CCSD(T)//PBE0-D3(BJ) run on gas-phase reaction AlMe2(OiPr) + H2O → AlMe2(OH) + iPrOH (remark: not checked against measurements; the saddle lies below the separated products; the reactants first form a complex; the barrier from the reactants' complex may be much higher) finished: activation enthalpy at 298 K (one step, from separated reactants) = -55.2 kJ/mol
PBE0-D3(BJ) run on the gas-phase reaction ZnH(OtBu) → ZnH(OH) + Me2C=CH2 (remark: not checked against measurements) finished: activation enthalpy at 298 K (one step) = 243.4 kJ/mol, activation entropy at 298 K and 1 bar (one step) = 13 J/(mol K)
ωB97M-V//ωB97X-D3(BJ) run on gas-phase reaction Hf(CH3O)(MeCp)2(CH3) + Si(OH)(NH2)3 → Hf(OSi(NH2)3)(CH3O)(MeCp)2 + CH4, second reactant: a molecular model of a silanol on nitride; surface modeled: silicon nitride (remark: not checked against measurements) finished: activation enthalpy at 298 K (from separated reactants, singlet path) = 20.3 kJ/mol
PBE0-D3(BJ)//ωB97X-D3(BJ) run on gas-phase reaction C6H5NH2 + cyclo[NHSiH2NHSiH2] → C6H5NHSiH2NHSiH2NH2, second reactant: a molecular model of a silazane ring of two Si; surface modeled: silicon nitride (remark: not checked against measurements; a structure keeps a stray imaginary mode) finished: activation enthalpy at 298 K (from separated reactants, singlet path) = 53.1 kJ/mol
ωB97M-V//ωB97X-D3(BJ) run on reaction of TiI4 with CH3OH to form Ti(CH3O)I3 and HI in the gas phase (remark: this method missed its lab check on activation energies) finished: activation enthalpy at 298 K (from separated reactants, singlet path) = 21.9 kJ/mol
CCSD(T)//ωB97X-D3(BJ) run on gas-phase silylation reaction ZrCl4 + SiHCl3 → Zr(SiCl3)Cl3 + HCl (remark: not checked against measurements; its basis overbinds saddles with such heavy atoms, so the barrier is probably too low) finished: activation enthalpy at 298 K (from separated reactants, singlet path) = 196.4 kJ/mol
r2SCAN-D4//PBE0-D3(BJ) run on gas-phase reaction Ti(nPr)(OMe)3 → TiH(OMe)3 + propene (remark: not checked against measurements) finished: activation enthalpy at 298 K (one step) = 134.7 kJ/mol
CCSD(T)//PBE0-D3(BJ) run on gas-phase reaction As(OEt)3 → As(OH)(OEt)2 + C2H4 (remark: not checked against measurements) finished: activation enthalpy at 298 K (one step) = 250.1 kJ/mol
PBE0-D3(BJ) run on gas-phase reaction Mg(OEt)2 → Mg(OH)(OEt) + C2H4 (remark: not checked against measurements) finished: activation enthalpy at 298 K (one step) = 251.1 kJ/mol, activation entropy at 298 K and 1 bar (one step) = 3 J/(mol K)
ωB97M(2)//PBE0-D3(BJ) run on gas-phase reaction WHBr3 → WBr2 + HBr (remark: not checked against measurements; the products need a change of spin) finished: activation enthalpy at 298 K (one step) = 311.7 kJ/mol
PBE0-D3(BJ) run on gas-phase reaction Sc(NMe2)3 → ScH(NMe2)2 + MeN=CH2 (remark: not checked against measurements; the saddle lies below the separated products) finished: activation enthalpy at 298 K (one step) = 115.7 kJ/mol, activation entropy at 298 K and 1 bar (one step) = 7 J/(mol K)
PBE0-D3(BJ)//ωB97X-D3(BJ) run on gas-phase reaction MoH2Cp2 + SiCl(OSiH3)3 → MoH2CpCl + Si(OSiH3)3(cyclo[CHCHCHCHCH]), second reactant: a molecular model of a chloride; surface modeled: silica (remark: not checked against measurements; the saddle lies below the separated products) finished: activation enthalpy at 298 K (from separated reactants, singlet path) = 176.2 kJ/mol
PW6B95-D3(BJ)//ωB97X-D3(BJ) run on gas-phase silylation reaction Co(CH2CHCH2)(CO)3 + Si2H6 → Co(SiH3)(CO)3 + SiH3CH2CHCH2 (remark: not checked against measurements; part of the path wasn't followed, so the barrier may be higher) finished: activation enthalpy at 298 K (from separated reactants, singlet path) = 80.2 kJ/mol
ωB97M-V//PBE0-D3(BJ) run on the gas-phase reaction SiCl2I2 → SiCl2 + I2 (remark: this method missed its lab check on main-group barriers; the program warned about an electronic state) finished: activation enthalpy at 298 K (one step) = 320.2 kJ/mol
PBE0-D3(BJ) run on gas-phase reaction Ga(OEt)3 → Ga(OH)(OEt)2 + C2H4 (remark: not checked against measurements) finished: activation enthalpy at 298 K (one step) = 252.0 kJ/mol, activation entropy at 298 K and 1 bar (one step) = 16 J/(mol K)
PBE0-D3(BJ) run on gas-phase reaction Mo(NtBu)2(NMe2)2 + HF → Mo(NtBu)2F(NMe2) + HNMe2 (remark: not checked against measurements; the reactants first form a complex; the barrier from the reactants' complex may be much higher) finished: activation enthalpy at 298 K (one step, from separated reactants) = -25.6 kJ/mol, activation entropy at 298 K and 1 bar (one step, from separated reactants) = -153 J/(mol K)
PBE0-D3(BJ)//ωB97X-D3(BJ) run on reaction of SiCl(CH3)3 with CH3OH to form SiCl(CH3)2(OCH3) and CH4 in the gas phase (remark: the same calculation in ωB97M-V missed its lab check on activation energies) finished: activation enthalpy at 298 K (from separated reactants, singlet path) = 151.1 kJ/mol
CCSD(T)//PBE0-D3(BJ) run on gas-phase reaction SbH2(NEt2) → SbH3 + EtN=CHMe (remark: not checked against measurements) finished: activation enthalpy at 298 K (one step) = 262.7 kJ/mol
r2SCAN-D4//ωB97X-D3(BJ) run on vapor-phase ligand metathesis of MoF6 with SiH(CH3)3 giving MoHF5 and SiF(CH3)3 (remark: not checked against measurements; part of the path wasn't followed, so the barrier may be higher) finished: activation enthalpy at 298 K (from separated reactants, singlet path) = 54.7 kJ/mol
PBE0-D3(BJ) run on gas-phase reaction AlH2(CH3) → AlH + CH4 (remark: the same calculation in ωB97M-V missed its lab check on main-group barriers) finished: activation enthalpy at 298 K (one step) = 292.1 kJ/mol, activation entropy at 298 K and 1 bar (one step) = -2 J/(mol K)
r2SCAN-D4//ωB97M-V run on gas-phase reaction Ni(EtCp)2 → NiH(EtCp) + cyclo[C(CHCH3)CHCHCHCH] (remark: the same calculation in ωB97M-V missed its lab check on main-group barriers; the saddle lies below the separated products; a bond opens before this saddle, over an unknown barrier) finished: activation enthalpy at 298 K (one step) = 197.2 kJ/mol
PBE0-D3(BJ) run on the gas-phase reaction Mo(NMe2)4 → MoH(NMe2)3 + MeN=CH2 (remark: not checked against measurements; the saddle lies below the separated products; the products need a change of spin) finished: activation enthalpy at 298 K (one step) = 120.5 kJ/mol, activation entropy at 298 K and 1 bar (one step) = 6 J/(mol K)
PBE0-D3(BJ)//ωB97X-D3(BJ) run on gas-phase reaction MoH2Cp2 + Si(OH)(OSiH3)3 → MoHCp2(OH) + SiH(OSiH3)3, second reactant: a molecular model of a lone silanol; surface modeled: silica (remark: not checked against measurements) finished: activation enthalpy at 298 K (from separated reactants, singlet path) = 175.0 kJ/mol
ωB97M(2)//PBE0-D3(BJ) run on gas-phase reaction Al(CH3CH(CH3)O)I2 → AlHI2 + CH3C(CH3)O (remark: the same calculation in ωB97M-V missed its lab check on main-group barriers; the saddle lies below the separated products) finished: activation enthalpy at 298 K (one step) = 123.6 kJ/mol
r2SCAN-D4//PBE0-D3(BJ) run on gas-phase reaction SiMe4 + H2O → SiMe3(OH) + CH4 (remark: not checked against measurements; the barrier from the reactants' complex may be much higher) finished: activation enthalpy at 298 K (one step, from separated reactants) = 181.5 kJ/mol
ωB97M-V//ωB97X-D3(BJ) run on reaction of MoOCl4 with CH3OH to form MoO(CH3O)Cl3 and HCl in the gas phase (remark: this method missed its lab check on activation energies) finished: activation enthalpy at 298 K (from separated reactants, singlet path) = 1.6 kJ/mol
optB88-vdW//PBE0-D3(BJ) run on gas-phase reaction SiCl3OCH(CH3)2 → CH3CHCH2 + SiCl3OH (remark: the same calculation in ωB97M-V missed its lab check on main-group barriers) finished: activation enthalpy at 298 K (one step) = 188.7 kJ/mol
r2SCAN-D4//ωB97X-D3(BJ) run on the gas-phase addition WO2Cl2 + SiH4 → W(SiH3O)(OH)Cl2 (remark: not checked against measurements; strong spin-orbit coupling is left out) finished: activation enthalpy at 298 K (from separated reactants, singlet path) = 188.3 kJ/mol
PBE0-D3(BJ)//ωB97X-D3(BJ) run on the gas-phase protolysis MoCp(CO)2(NO) + CH3OH → Mo(CH3O)(CO)2(NO) + CpH (remark: the same calculation in ωB97M-V missed its lab check on activation energies; the saddle lies below the separated products) finished: activation enthalpy at 298 K (from separated reactants, singlet path) = 114.4 kJ/mol
r2SCAN-D4//ωB97X-D3(BJ) run on gas-phase reaction between TaI5 and atomic H yielding TaI4 and HI by abstraction (remark: the same calculation in ωB97M-V missed its lab check on activation energies; strong spin-orbit coupling is left out) finished: activation enthalpy at 298 K (from separated reactants, doublet path) = -18.3 kJ/mol
r2SCAN-D4//ωB97X-D3(BJ) run on gas-phase reaction MoCp2 + Si(NH2)4 → MoH(NHSi(NH2)3)Cp2, second reactant: a molecular model of an amino group; surface modeled: silicon nitride (remark: not checked against measurements) finished: activation enthalpy at 298 K (from separated reactants, triplet path) = 124.9 kJ/mol
r2SCAN-D4//ωB97X-D3(BJ) run on gas-phase silylation reaction SiBr4 + SiH4 → SiH3SiBr3 + HBr (remark: not checked against measurements) finished: activation enthalpy at 298 K (from separated reactants, singlet path) = 226.2 kJ/mol